At the GGA-PBEsol level, ZrSn3S8 (space group R-3m) (+1.5% biaxial strain in the (0001) plane) (remark: doubtful) shows a direction-averaged hole mass m_h (harmonic mean) of 1.021 m_0.
According to vdW-DF-cx, Hf2ZrSiO8 (space group I-4m2) (-1.5% biaxial strain in the (001) plane) has a direction-averaged hole mass m_h (harmonic mean) of 2.629 m_0.
At the DFT-LDA level, h-BN (space group P63/mmc) (+1% [0001] uniaxial strain) (remark: doubtful) shows a direction-averaged hole mass m_h (harmonic mean) of 0.940 m_0.
At the vdW-DF level, AlAs3B2 (space group Imm2) shows a direction-averaged hole mass m_h (harmonic mean) of 0.240 m_0, a G_VRH of 73.44 GPa, an E_VRH of 172.9 GPa, a ν (Hill average) of 0.177 and an empirically predicted hardness H_V of 11.09 GPa.